Computed values

[rev-vdW-DF2] OH* on Mo(321), in-plane cell area 1.11 nm²: integral formation energy per adsorbate at 0.9 nm⁻², H2O(g)/H2(g) references = -1.81 eV, integral formation energy per adsorbate at 3.6 nm⁻², H2O(g)/H2(g) references = -1.79 eV, integral formation energy per adsorbate at 5.4 nm⁻², H2O(g)/H2(g) references = -1.74 eV, integral formation energy per adsorbate at 7.2 nm⁻², H2O(g)/H2(g) references = -1.63 eV, integral formation energy per adsorbate at 9.0 nm⁻², H2O(g)/H2(g) references = -1.54 eV, integral formation energy per adsorbate at 10.8 nm⁻², H2O(g)/H2(g) references = -1.44 eV
[rev-vdW-DF2] (CH3)3CN adlayer on the Mo/Si-terminated (110) surface of tetragonal MoSi2, in-plane cell area 1.61 nm² (remark: not checked against measurements): integral formation energy per adsorbate at 0.6 nm⁻² coverage, vs. CH4(g), NH3(g) and H2(g) = 1.22 eV, integral formation energy per adsorbate at 1.2 nm⁻² coverage, vs. CH4(g), NH3(g) and H2(g) = 1.26 eV, integral formation energy per adsorbate at 1.9 nm⁻² coverage, vs. CH4(g), NH3(g) and H2(g) = 1.30 eV, integral formation energy per adsorbate at 2.5 nm⁻² coverage, vs. CH4(g), NH3(g) and H2(g) = 1.50 eV, integral formation energy per adsorbate at 3.1 nm⁻² coverage, vs. CH4(g), NH3(g) and H2(g) = 1.72 eV
[optB88-vdW//rev-vdW-DF2] an adlayer of EtCp on Co/Si-terminated CoSi2(110), 1.62 nm² cell (remark: not checked against measurements): integral formation energy per adsorbate at 0.6 nm⁻², CH4(g)/H2(g) references = 6.13 eV, integral formation energy per adsorbate at 1.2 nm⁻², CH4(g)/H2(g) references = 6.25 eV, integral formation energy per adsorbate at 1.9 nm⁻², CH4(g)/H2(g) references = 6.35 eV, integral formation energy per adsorbate at 2.5 nm⁻², CH4(g)/H2(g) references = 6.40 eV, integral formation energy per adsorbate at 3.1 nm⁻², CH4(g)/H2(g) references = 6.43 eV, integral formation energy per adsorbate at 4.9 nm⁻², CH4(g)/H2(g) references = 6.77 eV
[optB88-vdW//rev-vdW-DF2] N(CH3)2-covered Al-terminated γ-TiAl(110), in-plane cell area 1.37 nm² (remark: not checked against measurements; the surface itself rearranges): integral formation energy per adsorbate at 6.6 nm⁻² coverage, vs. CH4(g), NH3(g) and H2(g) = 1.63 eV
[RPBE//rev-vdW-DF2] SiH3* on Ru(0001), in-plane cell area 1.02 nm² (remark: a forced packing, past saturation): integral formation energy per adsorbate at 7.9 nm⁻², SiH4(g)/H2(g) references = -0.94 eV
[RPBE//rev-vdW-DF2] Al(CH3)/θ-CuAl2(001), Al-terminated surface, in-plane cell area 1.46 nm² (remark: not checked against measurements; the surface itself rearranges): E_f per adsorbate at 5.5 nm⁻² (average, referenced to Al(s), CH4(g) and H2(g)) = 0.29 eV, E_f per adsorbate at 6.8 nm⁻² (average, referenced to Al(s), CH4(g) and H2(g)) = 0.44 eV, E_f per adsorbate at 8.2 nm⁻² (average, referenced to Al(s), CH4(g) and H2(g)) = 0.63 eV, E_f per adsorbate at 8.9 nm⁻² (average, referenced to Al(s), CH4(g) and H2(g)) = 0.76 eV
[optB88-vdW//rev-vdW-DF2] an adlayer of atomic C on N-terminated ε-TaN(10-11), 1.12 nm² cell (remark: not checked against measurements): integral formation energy per adsorbate at 0.9 nm⁻², CH4(g)/H2(g) references = 1.68 eV, integral formation energy per adsorbate at 3.6 nm⁻², CH4(g)/H2(g) references = 1.80 eV
[RPBE//rev-vdW-DF2] Si/Ti-terminated (131) surface of C54-type TiSi2 with an adsorbed CH layer (lattice constants a < b < c), in-plane cell area 1.11 nm² (remark: not checked against measurements; the surface itself rearranges): integral formation energy per adsorbate at 10.9 nm⁻², CH4(g)/H2(g) references = 1.71 eV
[rev-vdW-DF2] an adlayer of atomic Br on Rh(111), 1.01 nm² cell (remark: lies above a mixture of thinner and denser layers in rev-vdW-DF2): E_form per adsorbate (mean, 9.9 nm⁻², Br2(g) reference) = -1.36 eV
[rev-vdW-DF2] CH3O adlayer on Si-terminated TaSi2(10-12), in-plane cell area 1.53 nm² (remark: not checked against measurements; the surface itself rearranges; may be far too high, as forms that rebuild the surface were set aside): integral formation energy per adsorbate at 11.8 nm⁻² coverage, vs. CH4(g), H2O(g) and H2(g) = 0.49 eV, integral formation energy per adsorbate at 13.1 nm⁻² coverage, vs. CH4(g), H2O(g) and H2(g) = 0.71 eV, integral formation energy per adsorbate at 13.8 nm⁻² coverage, vs. CH4(g), H2O(g) and H2(g) = 0.99 eV
[rev-vdW-DF2] an adlayer of atomic H on Al-terminated Al3Ti(110), 1.4 nm² cell (remark: not checked against measurements; the surface itself rearranges): E_form per adsorbate (mean, 23.6 nm⁻², H2(g) reference) = -0.06 eV
[optB88-vdW//rev-vdW-DF2] adlayer of CH on Si-terminated IrSi(011) (axes b < a < c), in-plane cell area 1.57 nm² (remark: not checked against measurements; the surface itself rearranges): integral formation energy per adsorbate at 7.6 nm⁻², CH4(g)/H2(g) references = 1.70 eV, integral formation energy per adsorbate at 10.2 nm⁻², CH4(g)/H2(g) references = 1.81 eV, integral formation energy per adsorbate at 10.8 nm⁻², CH4(g)/H2(g) references = 1.89 eV, integral formation energy per adsorbate at 11.4 nm⁻², CH4(g)/H2(g) references = 1.95 eV, integral formation energy per adsorbate at 12.1 nm⁻², CH4(g)/H2(g) references = 1.99 eV, integral formation energy per adsorbate at 12.7 nm⁻², CH4(g)/H2(g) references = 2.08 eV
[RPBE//rev-vdW-DF2] N(CH3)2 adlayer on Si-terminated Mo3Si(110), in-plane cell area 1.35 nm² (remark: not checked against measurements; a forced packing, past saturation): integral formation energy per adsorbate at 6.7 nm⁻² coverage, vs. CH4(g), NH3(g) and H2(g) = 3.49 eV, integral formation energy per adsorbate at 7.4 nm⁻² coverage, vs. CH4(g), NH3(g) and H2(g) = 3.95 eV
[rev-vdW-DF2] an adlayer of atomic N on Sc/Si-terminated ScSi(010) (axes c < a < b), 1.16 nm² cell (remark: not checked against measurements; the surface itself rearranges): E_form per adsorbate (mean, 14.6 nm⁻², N2(g) reference) = -1.42 eV, E_form per adsorbate (mean, 15.5 nm⁻², N2(g) reference) = -1.39 eV
[optB88-vdW//rev-vdW-DF2] OH(ads) on CoAl(110), mixed Al–Co termination, in-plane cell area 0.91 nm² (remark: not checked against measurements; the surface itself rearranges; the program warned about an electronic state): integral formation energy per adsorbate at 13.2 nm⁻², H2O(g)/H2(g) references = -1.00 eV
[RPBE//rev-vdW-DF2] adlayer of dmap on Ni-terminated δ-Ni2Si(100) (axes b < a < c), 1.57 nm² cell, dmap: 1-dimethylamino-2-propoxide (remark: not checked against measurements): integral formation energy per adsorbate at 0.6 nm⁻² coverage, vs. CH4(g), H2O(g), NH3(g) and H2(g) = 5.10 eV, integral formation energy per adsorbate at 1.3 nm⁻² coverage, vs. CH4(g), H2O(g), NH3(g) and H2(g) = 5.23 eV, integral formation energy per adsorbate at 1.9 nm⁻² coverage, vs. CH4(g), H2O(g), NH3(g) and H2(g) = 5.42 eV, integral formation energy per adsorbate at 2.5 nm⁻² coverage, vs. CH4(g), H2O(g), NH3(g) and H2(g) = 5.83 eV, integral formation energy per adsorbate at 3.2 nm⁻² coverage, vs. CH4(g), H2O(g), NH3(g) and H2(g) = 6.19 eV
[optB88-vdW//rev-vdW-DF2] C2H5 adlayer on Al-terminated Al3Ta(110), in-plane cell area 1.4 nm² (remark: not checked against measurements): integral formation energy per adsorbate at 0.7 nm⁻², CH4(g)/H2(g) references = 0.93 eV, integral formation energy per adsorbate at 2.2 nm⁻², CH4(g)/H2(g) references = 0.95 eV, integral formation energy per adsorbate at 2.9 nm⁻², CH4(g)/H2(g) references = 0.95 eV, integral formation energy per adsorbate at 4.3 nm⁻², CH4(g)/H2(g) references = 0.97 eV, integral formation energy per adsorbate at 5.0 nm⁻², CH4(g)/H2(g) references = 1.02 eV, integral formation energy per adsorbate at 5.7 nm⁻², CH4(g)/H2(g) references = 1.10 eV
[r²SCAN+rVV10//rev-vdW-DF2] layer of adsorbed C5H5 on the Al/Sc-terminated Al3Sc(111) slab, in-plane cell area 2.03 nm² (remark: not checked against measurements; the surface itself rearranges; at best metastable in rev-vdW-DF2; a forced packing, past saturation): integral formation energy per adsorbate at 3.9 nm⁻², CH4(g)/H2(g) references = 5.89 eV
[rev-vdW-DF2] NH2* on Ir(211), in-plane cell area 1.09 nm² (remark: at best metastable in rev-vdW-DF2; lies above a mixture of thinner and denser layers in rev-vdW-DF2): integral formation energy per adsorbate at 16.4 nm⁻², NH3(g)/H2(g) references = 0.42 eV
[RPBE//rev-vdW-DF2] (CH3)3CN* adlayer on β-Mo2N(001) (Mo/N termination), in-plane cell area 1.62 nm² (remark: not checked against measurements; a forced packing, past saturation): integral formation energy per adsorbate at 4.3 nm⁻² coverage, vs. CH4(g), NH3(g) and H2(g) = 4.61 eV
[r²SCAN+rVV10//rev-vdW-DF2] CH* on Cu(111), in-plane cell area 0.9 nm² (remark: the surface itself rearranges): integral formation energy per adsorbate at 6.7 nm⁻², CH4(g)/H2(g) references = 2.44 eV, integral formation energy per adsorbate at 10.0 nm⁻², CH4(g)/H2(g) references = 2.64 eV
[rev-vdW-DF2] O adatom layer on NiAl(110) terminated by both Al and Ni atoms, in-plane cell area 0.94 nm² (remark: not checked against measurements; the surface itself rearranges; at best metastable in rev-vdW-DF2; may be far too high, as forms that rebuild the surface were set aside): E_form per adsorbate (mean, 14.9 nm⁻², O2(g) reference) = -3.27 eV
[rev-vdW-DF2] Mo5Si3(110)-Si surface carrying an atomic O adlayer, in-plane cell area 1.01 nm² (remark: not checked against measurements; lies above a mixture of thinner and denser layers in rev-vdW-DF2): E_form per adsorbate (mean, 11.9 nm⁻², O2(g) reference) = -3.41 eV
[RPBE//rev-vdW-DF2] Al(CH3)* on Co(0001), in-plane cell area 0.85 nm² (remark: not checked against measurements; the surface itself rearranges; at best metastable in rev-vdW-DF2; a forced packing, past saturation): E_f per adsorbate at 12.9 nm⁻² (average, referenced to Al(s), CH4(g) and H2(g)) = 1.14 eV